1. D022 niobium trialuminide [I4/mmm]: DFT (PBEsol) density of states within about 0.2 eV of the Fermi level 0.163 states/eV per atom, mean Fermi velocity 2.929 10⁵ m/s
2. Co2Nb3Ge4 [C2/m], in the unit cell of Co2Hf3Ge4: DFT (PBEsol) density of states within about 0.2 eV of the Fermi level 0.670 states/eV per atom, spin polarisation near the Fermi level -11.93 %, largest spin moment on one atom 0.462 μB
3. PtNi2In4 [R-3m], uniaxial strain ε = -1.5% along [0001]: r2SCAN meta-GGA density of states within about 0.2 eV of the Fermi level 0.556 states/eV per atom, energy relative to the unstrained cell 0.743 meV/atom, uniaxial stress, positive in tension -0.599 GPa
4. K2ZrTaO6 [Fm-3m], biaxially strained by +2.25% in the (001) plane, cell otherwise fixed: HSEsol density of states within about 0.2 eV of the Fermi level 0.452 states/eV per atom, energy relative to the unstrained cell 18.38 meV/atom, mean in-plane stress, positive in tension 9.175 GPa
5. TaMoCo6 [P-6m2]: DFT (PBEsol) density of states within about 0.2 eV of the Fermi level 0.981 states/eV per atom
6. Zr2MoGe2 [P4/mbm], in the unit cell of Zr2MoSi2: DFT (PBEsol) density of states within about 0.2 eV of the Fermi level 0.321 states/eV per atom
7. Hf2InP [P63/mmc], -0.75% biaxial strain in the (0001) plane: DFT (PBEsol) density of states within about 0.2 eV of the Fermi level 0.283 states/eV per atom, energy relative to the unstrained cell 1.236 meV/atom, mean in-plane stress, positive in tension -1.250 GPa
8. Nb2CoCu [I4/mmm], uniaxial strain ε = +3% along [110]: HSE06 hybrid DFT density of states within about 0.2 eV of the Fermi level 0.716 states/eV per atom, energy relative to the unstrained cell 9.547 meV/atom, uniaxial stress, positive in tension 6.783 GPa
9. Ca2N2I [C2/c]: HSE06 hybrid DFT density of states within about 0.2 eV of the Fermi level 0.151 states/eV per atom
10. MnCo2Mg3 [P4/mmm], in the unit cell of MnCo2Tl3: rVV10 density of states within about 0.2 eV of the Fermi level 1.023 states/eV per atom, spin polarisation near the Fermi level -62.13 %, largest spin moment on one atom 3.921 μB
11. NbV4Rh [F-43m], uniaxial strain ε = -3% along [001]: r2SCAN meta-GGA density of states within about 0.2 eV of the Fermi level 1.219 states/eV per atom, energy relative to the unstrained cell 7.130 meV/atom, uniaxial stress, positive in tension -5.300 GPa
12. Np2Rh2Sn [P4/mbm], +3% [001] uniaxial strain, lateral dimensions fixed: TASK density of states within about 0.2 eV of the Fermi level 1.078 states/eV per atom, spin polarisation near the Fermi level 66.82 %, largest spin moment on one atom 3.887 μB
13. manganese(II) sulfide [P63mc], in the unit cell of MgS: LDA+SOC density of states within about 0.2 eV of the Fermi level 0.545 states/eV per atom, largest spin moment on one atom 4.267 μB, largest orbital moment on one atom, in size 0.006 μB [measured: unstrained MnS (wurtzite, P63mc): ordered moment 5 μB (for Mn)]
14. Nb2SiC [P63/mmc], +2% biaxial strain in the (0001) plane: revTPSS density of states within about 0.2 eV of the Fermi level 0.332 states/eV per atom
15. HfMnAu6 [C2/m]: HISS density of states within about 0.2 eV of the Fermi level 0.253 states/eV per atom, spin polarisation near the Fermi level 5.47 %, largest spin moment on one atom 4.681 μB
16. Hf2AlO [P63/mmc]: GAM density of states within about 0.2 eV of the Fermi level 0.489 states/eV per atom
17. W2VSe6 [Cm]: r2SCAN+D3(BJ) density of states within about 0.2 eV of the Fermi level 0.430 states/eV per atom
18. Y5LiIn4 [P4/mmm], P = 2 GPa: rMS-RPBEl density of states within about 0.2 eV of the Fermi level 0.671 states/eV per atom
19. Ca2ScPd4Ge3 [P-4m2]: SCAN+rVV10 density of states within about 0.2 eV of the Fermi level 0.439 states/eV per atom
20. TaAlN [P4/nmm]: HSE06 hybrid DFT density of states within about 0.2 eV of the Fermi level 0.278 states/eV per atom
21. Ti2WAl2 [C2/m]: rSCAN density of states within about 0.2 eV of the Fermi level 0.656 states/eV per atom
22. Pt2SSeTe2 [R3m]: optB88-vdW density of states within about 0.2 eV of the Fermi level 0.500 states/eV per atom
23. SrCuSn [P63/mmc]: HSE06 hybrid DFT density of states within about 0.2 eV of the Fermi level 0.544 states/eV per atom
24. Zr6PtAl2 [P-62m]: TASK density of states within about 0.2 eV of the Fermi level 0.886 states/eV per atom
25. CoCu5 [Cmmm], P = 5 GPa: r2SCAN meta-GGA density of states within about 0.2 eV of the Fermi level 0.343 states/eV per atom, spin polarisation near the Fermi level -17.25 %, largest spin moment on one atom 1.817 μB
26. HfMo7 [P4/mmm]: DFT (PBEsol) density of states within about 0.2 eV of the Fermi level 0.503 states/eV per atom
27. Pd3Sb [Pm-3m], in the unit cell of Ni3Sb: revTPSS density of states within about 0.2 eV of the Fermi level 0.508 states/eV per atom, mean Fermi velocity 4.954 10⁵ m/s
28. Nb3MoRu2 [P4/mmm]: HSE06 hybrid DFT (remark: doubtful) density of states within about 0.2 eV of the Fermi level 0.440 states/eV per atom
29. gold [P6/mmm]: DFT-LDA density of states within about 0.2 eV of the Fermi level 0.257 states/eV per atom, mean Fermi velocity 14.84 10⁵ m/s
30. Hf3Ti3Ge2Si [P-62m]: DFT (PBEsol) density of states within about 0.2 eV of the Fermi level 0.499 states/eV per atom
31. Ni7Ir [P4/mmm]: MGGAC density of states within about 0.2 eV of the Fermi level 1.185 states/eV per atom, spin polarisation near the Fermi level -62.53 %, largest spin moment on one atom 0.818 μB
32. MgPd4Zn4 [I4/mmm]: vdW-DF2 density of states within about 0.2 eV of the Fermi level 0.395 states/eV per atom